First-principles data

ZrRu₆Ge₃Si₃ [P6̄m2, No. 187], on the lattice of ZrCo6Ge3Si3 by PW91 => theoretical band gap Eg 0.00 eV